Computed values

At the HSE06 level, the W–H complex (W_Hf–H_i) in ZrHfO4 (space group #7) (ordered phase of the alloy, minimum-energy defect configuration at each q) (remark: not checked against measurements) shows a relaxation volume (charge -1, Fermi level at the valence band top) of 3.1 Å³ and a relaxation volume (charge -1, Fermi level at the conduction band bottom) of 1.3 Å³.
At the r2SCAN level, the Cu–vacancy complex (CuZn–VZn) in wurtzite ZnO (space group #186) (lowest-energy structure taken separately for each charge) (remark: not checked against measurements) shows a relaxation volume (charge -2, Fermi level at the valence band top) of -0.7 Å³, a relaxation volume (charge -2, Fermi level at the conduction band bottom) of -4.0 Å³, a slope of the formation energy with tensile biaxial strain in the (001) plane (charge -2, Fermi level at the valence band top) of 10 meV/%, a slope of the formation energy with tensile strain under uniaxial stress along [100] (charge -2, Fermi level at the valence band top, minimum over orientations) of -5 meV/% and a slope of the formation energy with tensile strain under uniaxial stress along [100] (charge -2, Fermi level at the valence band top, maximum over orientations) of 6 meV/%.